{"formula": "(112̄0) Bi₂AsTe surface", "sg": "R3̄m, No. 166", "xc": "r²SCAN+rVV10", "specific surface energy [J/m^2]": 0.37}
{"formula": "K₂(SH)I", "sg": "P2₁/m, No. 11", "xc": "r²SCAN+rVV10", "incompressibility [GPa]": 15}